First-principles data

According to r2SCAN shifted to the HSE06 gap, AcAl2AmO6 (space group No. 138) has a n∞ of 2.09, a high-frequency dielectric constant of 4.36, an index of refraction n for 589 nm light of 2.20, a birefringence Δn at long wavelengths of 0.002, a birefringence at 589 nm of 0.010 and an optical absorption edge at 1 μm⁻¹ (direct transitions only) of 2.90 eV.
At the DFT-r2SCAN level, Cs2EuV4O12 (space group No. 123) shows a per-atom electron population of the occupied Cs(5p) states of 5.9, a Cs 5p-band center vs. EF (occupied states) of -8.97 eV, a per-atom electron population of the occupied Eu(5d) states of 0.8, a Eu 5d-band center vs. EF (occupied states) of -5.76 eV, a per-atom electron population of the occupied Eu(4f) states of 6.7 and a Eu 4f-band center vs. EF (occupied states) of -0.47 eV.
According to DFT-r2SCAN, the 193Ir Mössbauer spectrum of TiIrIn (space group No. 12) has an Ir isomer shift relative to Ir metal of 2.40 mm/s.
According to DFT-r2SCAN, Y2Ni3PdGa4 (space group No. 115) has a plasma frequency of 4.31 eV, a root mean square (RMS) electron velocity on the Fermi surface of 4.65 ×10⁵ m/s, a resistivity–mean free path product (ρλ) of 13.0 ×10⁻¹⁶ Ω m², a lowest plasma frequency ωp of 3.05 eV, a plasma frequency along the direction where it is highest of 4.82 eV and a best-axis ρλ of 10.5 ×10⁻¹⁶ Ω m².
According to DFT-r2SCAN, HfNi2Pd (space group No. 123) has a bulk modulus B of 197 GPa.
At the DFT-r2SCAN level, TaV3C2As2 (space group No. 156) shows a calculated band gap Eg of 0.00 eV.
At the DFT-r2SCAN level, Ti3MoC4 (space group R-3m) (remark: metallic, and in good metals electrons carry most of the heat) shows a Wiedemann–Franz estimate of the electron thermal conductivity in PBEsol at 300 K of 20 W/m·K, a bulk/shear modulus ratio of 1.37, a longitudinal speed of sound of 9.80 km s⁻¹, a sound velocity vT (shear mode) of 5.96 km s⁻¹, a Debye-averaged speed of sound of 6.58 km s⁻¹, a Debye characteristic temperature of 905 K and a minimum lattice thermal conductivity κ_min of 2.6 W/m·K.
According to DFT-r2SCAN, Zr3Au4Zn2 (space group No. 12) has a Zr-4d N(EF) per eV per Zr atom of 0.56, an Au-5d N(EF) per eV per Au atom of 0.058 and a Zn-3d N(EF) per eV per Zn atom of 0.007.